| compound | space group | case | theory | remark | result |
|---|---|---|---|---|---|
| La2Pt4InSi3 | P-4m2 | neutral Pt vacancy (site 2 of 3), 30-atom cell | PBEsol | - | density of states within about 0.4 eV of the Fermi energy 0.513 states/eV per atom |
| Cd1 Sb5 Si2 Ti4 | Amm2, no. 38 | dopant pair: middle | r²SCAN | - | density of states within about 0.4 eV of the Fermi energy 0.537 states/eV per atom; binding energy Eb of the defect pair (negative for attraction) 0.243 eV |
| Se10 Sn3 Ta2 | P1̄, no. 2 | - | r²SCAN | - | density of states within about 0.4 eV of the Fermi energy 0.229 states/eV per atom |
| La3 Pt1 Si3 | P1̄, no. 2 | - | HSE06 | - | density of states within about 0.4 eV of the Fermi energy 0.505 states/eV per atom |
| C4 Nb1 Zr3 | Cmmm, no. 65 | B replacing C (BC) (next to 2 Nb and 4 Zr), dopant: B, 4.17% | r²SCAN | - | density of states within about 0.4 eV of the Fermi energy 0.211 states/eV per atom |
| Ga2 In1 Mg9 | P4/mmm, no. 123 | - | HLE17 | - | density of states within about 0.4 eV of the Fermi energy 0.393 states/eV per atom |
| Ag1 Ni6 S8 | R3̄, no. 148 | - | r²SCAN+rVV10 | - | density of states within about 0.4 eV of the Fermi energy 0.530 states/eV per atom |
| Sc3RhGaAl2Sn2 | Amm2 | - | LAK | - | density of states within about 0.4 eV of the Fermi energy 0.340 states/eV per atom |
| S1 Zr3 | P1, no. 1 | neutral interstitial S (Sᵢ), 32-atom simulation cell | LDA | - | density of states within about 0.4 eV of the Fermi energy 0.796 states/eV per atom |
| Ag3 Ba2 Mg1 Sn4 | P4̄m2, no. 115 | neutral Ag vacancy (VAg) (5-fold site), 30-atom simulation cell | PBEsol | - | density of states within about 0.4 eV of the Fermi energy 0.467 states/eV per atom |
| Co3 Cu3 S8 | R3̄m, no. 166 | neutral Cu antisite on the Co site (CuCo), 28-atom simulation cell | r²SCAN+rVV10 | - | density of states within about 0.4 eV of the Fermi energy 0.552 states/eV per atom |
| La1 Pd1 Pt2 Si2 | C2/m, no. 12 | - | HSE06 | - | density of states within about 0.4 eV of the Fermi energy 0.389 states/eV per atom |
| FeIr3 | P4/mmm | Lu substituting for Ir (site 1 of 2), 1 in 24 | r²SCAN | - | density of states within about 0.4 eV of the Fermi energy 0.903 states/eV per atom; total spin moment per cell 0.001 μB; largest local spin magnetic moment μ_spin 3.219 μB |
| C1 Si3 | P3̄m1, no. 164 | neutral C vacancy (VC), 32-atom simulation cell | r²SCAN-L | - | density of states within about 0.4 eV of the Fermi energy 0.165 states/eV per atom |
| B2 TiRu | Pm3̄m, no. 221 | - | r²SCAN+SOC | - | density of states within about 0.4 eV of the Fermi energy 0.249 states/eV per atom |
| Hf3NbN4 | R-3m | - | HSE06 | doubtful | density of states within about 0.4 eV of the Fermi energy 0.284 states/eV per atom |
| Pt1 S1 Te1 | C2/m, no. 12 | neutral S antisite on the Pt site (SPt), 36-atom simulation cell | rVV10 | - | density of states within about 0.4 eV of the Fermi energy 0.315 states/eV per atom |
| Co4 Ni1 Si10 | I4/mmm, no. 139 | Ir replacing Co (IrCo) (site 2 of 2), dopant: Ir, 25% | r²SCAN | - | density of states within about 0.4 eV of the Fermi energy 0.256 states/eV per atom |
| BaMgAuAg | R3m | neutral Mg-on-Au antisite, 32-atom cell | PBEsol | - | density of states within about 0.4 eV of the Fermi energy 0.500 states/eV per atom |
| Pd1 Pt1 Sn4 | P4/mmm, no. 123 | Au replacing Pt (AuPt), 1 in every 4 substituted | HSEsol | - | density of states within about 0.4 eV of the Fermi energy 0.310 states/eV per atom |
| Au2Ag2In | R3m | neutral Au-on-Ag antisite (next to 9 Ag and 3 Au), 35-atom cell | r²SCAN+D3(BJ)-ATM | - | density of states within about 0.4 eV of the Fermi energy 0.304 states/eV per atom |
| Au2 Ge2 La1 | I4/mmm, no. 139 | - | r²SCAN | - | density of states within about 0.4 eV of the Fermi energy 0.276 states/eV per atom |
| L21 MnCo₂Al | - | - | PBEsol | - | density of states within about 0.4 eV of the Fermi energy 0.716 states/eV per atom; spin polarisation of the electronic states near the Fermi level 68.55 %; largest local spin magnetic moment μ_spin 2.589 μB |
| Co3 U1 | C2/m, no. 12 | Fe replacing Co (FeCo) (site 1 of 3), 1 in every 27 substituted | HSE06 | - | density of states within about 0.4 eV of the Fermi energy 0.797 states/eV per atom |